## a free-standing (110) film of 4 cation layers cut from tetragonal (P42/nmc) HfO2, indexed on a 3.6 × 3.6 × 5.2 Å cell, with 2 × (O replaced by 2 F) on each face per 26 Å² cell
r²SCAN+rVV10 results
remark: not checked against measurements
parent bulk phase energy with the monoclinic (P21/c) bulk set to zero: 127.8 meV per cation

## vacuum-separated Hf0.5Zr0.5O2 (100) slab containing 2 cation planes and constructed from the non-centrosymmetric orthorhombic structure (space group Pca2_1), polar axis c, Hf and Zr in alternate planes, bare, faces named by its polarization as cut
HSE06 on r²SCAN+rVV10 geometries results
remark: not checked against measurements
parent bulk phase energy with the monoclinic (P21/c) bulk set to zero: 66.5 meV per cation

## a free-standing (100) film of 2 cation layers cut from polar orthorhombic (Pca21) ZrO2, polar axis c, in-plane lattice relaxed, with areas as cut, bare
LDA on r²SCAN+rVV10 geometries results
remark: not checked against measurements
parent bulk phase energy with the monoclinic (P21/c) bulk set to zero: 40.1 meV per cation